Simulation summary

cobalt disilicide [Fm-3m, No. 225], decohesion at a (111) layer of interstitial oxygen atoms, fluorite lattice, O sheet at 2.05 per nm² = 1 per 4 2D primitive cells, neutral cell, interplanar spacing at the cut 1.53 Å, Si termination on both cleaved faces | r2SCAN+rVV10 on r2SCAN geometries (remark: not checked against measurements) | change in unrelaxed cleavage energy per O atom with respect to the pristine crystal 0.08 eV | critical stress σ_c for rigid cleavage, estimated at the r²SCAN peak-stress opening 31.8 GPa | relative change in maximum cleavage stress with respect to the pristine crystal, estimated at the separation where the r²SCAN traction peaks -0.2 %
post-reaction complex for the gas-phase silyl transfer HfI4 + SiHCl3 → Hf(SiCl3)I3 + HI, in the singlet electronic state | r2SCAN-D4//ωB97X-D3(BJ) (remark: not checked against measurements) | relative enthalpy ΔH at 298 K (isolated reactants taken as zero) 163.7 kJ mol⁻¹
the reaction MoF5* + Si* → MoF4* + SiF* on Si-terminated tetragonal MoSi2(112) precovered with 16.9 Si per nm², 1.24 nm² cell | harmonic transition-state theory on r2SCAN+rVV10//rev-vdW-DF2 (remark: the same calculation in rev-vdW-DF2 missed its lab check on clean surfaces' barriers; the surface itself rearranges; the layer rearranges into a lower form than its reference; an adsorbed state may be short-lived; a ligand has nearly left the adsorbed molecule; the layer has a lower arrangement that the search missed; may be too fast, as any rise to the separated fragments isn't counted) | lg(k_f/s⁻¹) at 200 °C, site-normalised, unit coverages 7.6 | lg(k_f/s⁻¹) at 300 °C, site-normalised, unit coverages 8.4 | lg(k_f/s⁻¹) at 400 °C, site-normalised, unit coverages 9.0
Σ9 (7 7 10)/(-1 -1 14)[1-10] asymmetric tilt grain boundary in bcc Ta | PBEsol + Landauer transport (remark: the same calculation in r2SCAN missed its lab check; may include another fault beside the boundary; may depend on the cell's size) | area-specific resistance 1.15 fΩ m² | mean electron reflectance with the (7 7 10) grain as the incident side 67.0 % | mean electron reflectance with the (-1 -1 14) grain as the incident side 67.8 % | ballistic Landauer conductance per unit area 0.5841 ×10¹⁵ S/m²